Simulation summary

Q: What does HSE06 give for an O vacancy holding one H (charge 0; as H on metal; the missing O was bonded to 1 Ga and 2 Zn; nearest metals Zn at 1.2 Å, Ga at 1.7 Å, Zn at 2.5 Å, Zn at 3.3 Å and Ga at 3.4 Å) in amorphous Ga-Zn-O with Ga:Zn = 1:2 (remark: not checked against measurements; a learned potential made the glass; it may ionize in a larger cell)?
A: The ΔE vs. the mean of the q+1 and q−1 charge states (state q never stable if ΔE > 0) is 0.89 eV.

Q: What does HSE06 give for interstitial H (charge 0; as H on metal; nearest metals Zn at 1.8 Å, Ga at 2.5 Å, Ga at 2.6 Å, Ga at 2.8 Å and Zn at 2.9 Å) in amorphous form of InGaZnO4 (remark: not checked against measurements; a learned potential made the glass; the structure isn't a minimum in HSE06)?
A: The energy gained per defect on disproportionation into the two neighbouring charge states, positive if this form is never stable, hydride only at -1 is 2.06 eV.

Task: estimate the HSE06 result for interstitial H (charge 0; as H on metal; nearest metals Zn at 1.7 Å, In at 2.5 Å, Ga at 2.6 Å, In at 2.7 Å and In at 2.7 Å) in In-Ga-Zn oxide (amorphous, 2:1:1 metal atomic ratio) (remark: not checked against measurements; a learned potential made the glass).
Answer: energy gained per defect on disproportionation into the two neighbouring charge states, positive if this form is never stable, hydride only at -1 2.38 eV

Task: estimate the HSE06 result for an O vacancy holding one H (charge 0; as H on metal; the missing O was bonded to 2 Ga and 2 Zn; nearest metals Ga at 1.8 Å, Ga at 2.0 Å, Zn at 2.1 Å, Zn at 2.7 Å and Zn at 2.8 Å) in amorphous Ga-Zn-O with Ga:Zn = 2:1 (remark: not checked against measurements; a learned potential made the glass).
Answer: ΔE vs. the mean of the q+1 and q−1 charge states (state q never stable if ΔE > 0) 0.71 eV

Task: estimate the HSE06 result for an O vacancy holding one H (charge 0; as H on metal; the missing O was bonded to 1 Ga and 3 Zn; nearest metals Zn at 1.6 Å, Ga at 1.8 Å, Zn at 2.2 Å, Zn at 2.7 Å and Zn at 3.5 Å) in In-Ga-Zn oxide (amorphous, 1:3:6 metal atomic ratio) (remark: not checked against measurements; a learned potential made the glass).
Answer: ΔE vs. the mean of the q+1 and q−1 charge states (state q never stable if ΔE > 0) 0.66 eV

Q: What does HSE06 give for interstitial H (charge 0; as a hydroxyl; nearest metals Ga at 2.4 Å, Ga at 2.6 Å, In at 2.7 Å, In at 2.8 Å and Ga at 2.8 Å) in amorphous In-Ga-O with In:Ga = 1:1 (remark: not checked against measurements; a learned potential made the glass)?
A: The energy gained per defect on disproportionation into the two neighbouring charge states, positive if this form is never stable, hydride only at -1 is 0.30 eV.

Task: estimate the HSE06 result for interstitial H (charge 0; as H on metal; nearest metals In at 2.2 Å, In at 2.6 Å, Ga at 2.6 Å, In at 2.7 Å and In at 3.0 Å) in In-Ga-Zn oxide (amorphous, 4:1:1 metal atomic ratio) (remark: not checked against measurements; a learned potential made the glass; the structure isn't a minimum in HSE06).
Answer: energy gained per defect on disproportionation into the two neighbouring charge states, positive if this form is never stable, hydride only at -1 2.09 eV

Task: estimate the HSE06 result for an O vacancy with one H 2.1 Å away (charge 0; as H on metal; the missing O was bonded to 2 Ga; the metals nearest to the vacant site are Ga at 1.2 Å, Ga at 2.2 Å, Ga at 3.2 Å, Ga at 3.5 Å and Ga at 3.5 Å) in amorphous form of Ga2O3 (remark: not checked against measurements; a learned potential made the glass).
Answer: ΔE vs. the mean of the q+1 and q−1 charge states (state q never stable if ΔE > 0) 1.85 eV